{"compound": "AlN(0001) slab with a mixed top termination of 75% Al–NH₂ and 25% Al–NH₃", "system": "B atom (bonded to 3 Cl, and to N of the surface) of intact adsorbed BCl3, coverage 1.00 per nm²", "method": "r2SCAN on r2SCAN+rVV10 geometries", "remark": "the slab has an unscreened polarization field", "Bader charge of B (ground state) [e]": 2.08, "Bader charge of B (with the core hole, counting its charge) [e]": 0.70, "adsorbate's gain of Bader electrons with the core hole (which overstates the charge transfer)": 0.64}
{"compound": "cubic BN", "system": "pair made of a C dopant on a N site and a vacant N site, charge +2", "method": "r2SCAN", "Bader charge of B (one atom 1.2 Å from the defect's centre) [e]": 2.04, "Bader charge of B (mean over 2 atoms 2.0 Å from the defect's centre) [e]": 2.12, "Bader charge of N (one atom 2.2 Å from the defect's centre) [e]": -2.20, "Bader charge of B (mean over 2 atoms 2.3 Å from the defect's centre) [e]": 2.19, "Bader charge of B (one atom 2.7 Å from the defect's centre) [e]": 2.09, "Bader charge of N (mean over 2 atoms 2.8 Å from the defect's centre) [e]": -2.19}
{"compound": "4H-SiC", "system": "pair made of a B dopant on a C site and a N dopant on a C site, 4H polytype, charge 0, on the C site with 4 Si at 1.89 Å and the C site with 4 Si at 1.88 to 1.90 Å, atom: B with 4 Si at 1.89 to 1.93 Å, part of the defect", "method": "r2SCAN", "Bader charge of B (ground state) [e]": -2.62}
{"compound": "pristine Ru(0001)", "system": "B atom (in B2H5; bonded to 3 H and B, and to 3 Ru of the surface) of reacted B2H6 (split into B2H5 (on Ru) and H (on Ru)), coverage 0.99 per nm²", "method": "r2SCAN on r2SCAN+rVV10 geometries", "remark": "other products may be lower", "Bader charge of B (ground state) [e]": 1.09, "Bader charge of B (with the core hole, counting its charge) [e]": -0.46, "adsorbate's gain of Bader electrons with the core hole (which overstates the charge transfer)": 1.00}